Computed values

- TiMnSr$_{2}$O$_{6}$ (Fm$\bar{3}$m): PBE volume per atom 11.6 Å^3/atom